Compound; Symmetry; Theory; Result
Cr2O4Ti; #141; r2SCAN+U shifted to the HSE06 gap; "refractive index at 589 nm (across c) 2.27; refractive index at 589 nm (along c) 2.23"
Ag5AuGa2; #71; DFT (r2SCAN); states at Fermi level with spin-orbit coupling 0.29 per eV per atom